First-principles data

| Crystal | Symmetry | Case | measured | Theory | Remark | Result |
|---|---|---|---|---|---|---|
| In5AlP4Sb2 | Pmm2, orthorhombic | point defect Sb_In⁰ (next to 3 P and 1 Sb), 24 atoms per supercell | - | DD-PBE0 | doubtful: the step to a band edge, which was taken from another method's bands, may not hold here | calculated maximum gap around the Fermi energy 0.319 eV; calculated E_LUMO − E_HOMO 0.319 eV |
| TaW3Mo3N7 | Cm, monoclinic | point defect Va_W⁰ (site 1 of 3), 42 atoms per supercell | - | r2SCAN | - | mean outward relaxation of the nearest neighbours around the defect 0.069 Å; maximum change in position of a host atom 0.119 Å |
| NiZn13 | C2/m | - | - | PET-OMat-S (machine-learned potential) | - | heat of formation -0.1 eV/atom |
| NaLi2AgI4 | I-42m, tetragonal | - | - | r2SCAN | - | harmonic mean of the directional hole effective masses 1.094 m_0 |
| Ta3NbV(100) surface | C2/m, monoclinic | 6.6 Å thick | - | r2SCAN+SOC | - | near-Fermi-level density of states (DOS, window half-width ≈ 0.2 eV) 1.427 states/eV per atom |
| Sc2RhGa8 | Cmmm, orthorhombic | point defect Hf_Sc, 1 out of 6 | - | r2SCAN | - | a-axis length 5.853 Å; unit-cell parameter b 5.876 Å; lattice parameter c 10.73 Å; average of the 12 shortest interatomic distances from the doping site 2.894 Å; ΔV/V (per-atom volumes) -0.201 % |
| YTaN2O(010) surface | Pmc21, orthorhombic | 12.2 Å thick | - | PBEsol | - | surface energy 0.9 J/m2 |
| CaTi2O4 | Cmcm | - | - | PBEsol | - | near-Fermi-level density of states (DOS, window half-width ≈ 0.4 eV) 0.418 states/eV per atom |
| CaY2Zn2(100) surface | P4/mbm, tetragonal | 12.3 Å thick | - | PBEsol | - | near-Fermi-level density of states (DOS, window half-width ≈ 0.2 eV) 1.112 states/eV per atom |
| BaMo6Te6 | P-6 | Sn substituting for Mo (site 1 of 2), 1 in 12 | - | PBE0 | - | calculated maximum gap around the Fermi energy 1.151 eV; calculated E_LUMO − E_HOMO 1.151 eV |
| ScCuIn | P63/mmc, hexagonal | point defect Hf_Sc, 1 out of 12 | - | LDA | - | near-Fermi-level density of states (DOS, window half-width ≈ 0.4 eV) 0.688 states/eV per atom |
| Cu3Sn | I4/mmm | - | Cu3Sn (ε): formation enthalpy -30 kJ/mol | PET-MAD-S 1.6 (machine-learned potential) | - | heat of formation 0.1 eV/atom |